Calculated properties

Task: estimate the DFT (LDA) result for FeSc$_{2}$Mg (P4/mmm) (ε$_{biax}$ = +2% in the (001) plane) (remark: doubtful).
Answer: mean Fermi velocity ⟨v$_{F}$⟩ 3.202 10⁵ m/s and ΔE vs. the undeformed cell 5.265 meV per atom

Q: What does WC give for RuCrNb$_{2}$ (Fm$\bar{3}$m) (remark: doubtful)?
A: The mean Fermi velocity ⟨v$_{F}$⟩ is 3.404 10⁵ m/s.

Q: What does HSEsol give for CuAu I (+1.6% uniaxial deformation along [110], cell otherwise fixed) (remark: doubtful)?
A: The mean Fermi velocity ⟨v$_{F}$⟩ is 10.99 10⁵ m/s.

Q: What does rMS-RPBEl give for Sr2PtHg (R3m, No. 160) (remark: doubtful)?
A: The mean Fermi velocity ⟨v$_{F}$⟩ is 5.120 10⁵ m/s.

Q: What does DFT (LDA) give for BiIn (P4/mmm) (external pressure of 4 GPa) (remark: doubtful)?
A: The mean Fermi velocity ⟨v$_{F}$⟩ is 8.895 10⁵ m/s.

Task: estimate the DFT-PBEsol result for Hf2GaC (R3m).
Answer: mean Fermi velocity ⟨v$_{F}$⟩ 5.867 10⁵ m/s

Task: estimate the r2SCAN+SOC result for Ti3Sn (Pm-3m) (+1.6% biaxial strain in the (001) plane, other dimensions held).
Answer: mean Fermi velocity ⟨v$_{F}$⟩ 1.783 10⁵ m/s, ΔE vs. the undeformed cell 7.166 meV per atom and mean in-plane stress (negative in compression) 3.786 GPa

Task: estimate the DFT-r2SCAN result for L12 Pt$_{3}$Ti (+1% [001] uniaxial strain).
Answer: mean Fermi velocity ⟨v$_{F}$⟩ 2.677 10⁵ m/s, ΔE vs. the undeformed cell 0.971 meV per atom and uniaxial stress (tension positive) 2.255 GPa

Task: estimate the AM05 result for Nb3Al (P4/mmm) (+4.5% shear strain between [110] and [001]) (remark: doubtful).
Answer: mean Fermi velocity ⟨v$_{F}$⟩ 3.428 10⁵ m/s

Q: What does vdW-DF-cx give for CrSe (P6$_{3}$/mmc) (remark: doubtful)?
A: The mean Fermi velocity ⟨v$_{F}$⟩ is 3.462 10⁵ m/s.

Task: estimate the vdW-DF-C09 result for PdHf$_{2}$Cr (Fm$\bar{3}$m) (remark: doubtful).
Answer: mean Fermi velocity ⟨v$_{F}$⟩ 2.427 10⁵ m/s

Q: What does DFT-PBEsol give for FePt2Ni (P4/mmm) (-0.5% uniaxial strain along [100]) (remark: doubtful)?
A: The mean Fermi velocity ⟨v$_{F}$⟩ is 3.082 10⁵ m/s.

Q: What does DFT (LDA) give for BaGe$_{2}$ (P6/mmm) (remark: doubtful)?
A: The mean Fermi velocity ⟨v$_{F}$⟩ is 5.061 10⁵ m/s.

Task: estimate the DFT (LDA) result for AuRhBa$_{2}$ (R3m) (remark: doubtful).
Answer: mean Fermi velocity ⟨v$_{F}$⟩ 1.974 10⁵ m/s

Q: What does vdW-DF3-opt2 give for InCuAuHf (F$\bar{4}$3m) (lattice parameters set to HfPdCuIn values) (remark: doubtful)?
A: The mean Fermi velocity ⟨v$_{F}$⟩ is 7.105 10⁵ m/s.

Task: estimate the rev-vdW-DF2 result for AsS (Fm$\bar{3}$m).
Answer: mean Fermi velocity ⟨v$_{F}$⟩ 11.64 10⁵ m/s and total-energy difference E − E_C2/c 270.0 meV per atom

Task: estimate the DFT-r2SCAN result for L12 AgPt$_{3}$ (+0.75% [111] uniaxial strain).
Answer: mean Fermi velocity ⟨v$_{F}$⟩ 4.319 10⁵ m/s, ΔE vs. the undeformed cell 0.583 meV per atom and uniaxial stress (tension positive) 1.588 GPa

Task: estimate the OFR2 result for CuW$_{2}$Ta (Fm$\bar{3}$m).
Answer: mean Fermi velocity ⟨v$_{F}$⟩ 2.432 10⁵ m/s

Q: What does DFT-PBEsol give for RhZnTe (F$\bar{4}$3m) (ε$_{biax}$ = +1.2% in the (110) plane)?
A: The mean Fermi velocity ⟨v$_{F}$⟩ is 6.210 10⁵ m/s, the ΔE vs. the undeformed cell is 1.858 meV per atom and the mean in-plane stress (negative in compression) is 1.206 GPa.

Q: What does WC give for SnAu (Pm$\bar{3}$m) (remark: doubtful)?
A: The mean Fermi velocity ⟨v$_{F}$⟩ is 12.76 10⁵ m/s.

Q: What does DFT-PBEsol give for MgIrSrBa (R3m) (ε$_{biax}$ = -2.4% in the (0001) plane) (remark: doubtful)?
A: The mean Fermi velocity ⟨v$_{F}$⟩ is 3.058 10⁵ m/s.

Task: estimate the rev-vdW-DF2 result for TaSiC2 (Pmm2) (remark: doubtful).
Answer: mean Fermi velocity ⟨v$_{F}$⟩ 3.876 10⁵ m/s

Q: What does DFT (LDA) give for Ni$_{2}$PtMn (P4/mmm) (remark: doubtful)?
A: The mean Fermi velocity ⟨v$_{F}$⟩ is 2.247 10⁵ m/s.

Q: What does DFT (LDA) give for BiY (Pm$\bar{3}$m) (lattice parameters set to ScBi values) (remark: doubtful)?
A: The mean Fermi velocity ⟨v$_{F}$⟩ is 3.684 10⁵ m/s.

Q: What does PBEsol+SOC give for CoSr$_{2}$Ge (R3m) (+2% [0001] uniaxial strain) (remark: doubtful)?
A: The mean Fermi velocity ⟨v$_{F}$⟩ is 2.563 10⁵ m/s.

Task: estimate the GW (G0W0 from PBE) result for P (I4/mmm) (remark: doubtful).
Answer: mean Fermi velocity ⟨v$_{F}$⟩ 12.39 10⁵ m/s

Task: estimate the DFT-PBEsol result for cubic Al$_{3}$Zr (remark: doubtful).
Answer: mean Fermi velocity ⟨v$_{F}$⟩ 7.108 10⁵ m/s

Task: estimate the v2-sregTM result for CV$_{2}$ (P$\bar{3}$m1) (ε$_{biax}$ = +2% in the (11$\bar{2}$0) plane).
Answer: mean Fermi velocity ⟨v$_{F}$⟩ 2.207 10⁵ m/s

Q: What does DFT (LDA) give for PbHgTe2 (Amm2) (remark: doubtful)?
A: The mean Fermi velocity ⟨v$_{F}$⟩ is 4.353 10⁵ m/s.

Q: What does DFT-PBEsol give for L12 Rh$_{3}$V (ε$_{biax}$ = -1.6% in the (001) plane)?
A: The mean Fermi velocity ⟨v$_{F}$⟩ is 4.909 10⁵ m/s, the ΔE vs. the undeformed cell is 10.85 meV per atom and the mean in-plane stress (negative in compression) is -8.445 GPa.

Task: estimate the DFT (LDA) result for PtNb (P4/nmm) (lattice parameters set to NbCu values) (remark: doubtful).
Answer: mean Fermi velocity ⟨v$_{F}$⟩ 4.657 10⁵ m/s

Q: What does TM give for AlAu$_{2}$Mg (Fm$\bar{3}$m) (remark: doubtful)?
A: The mean Fermi velocity ⟨v$_{F}$⟩ is 13.19 10⁵ m/s.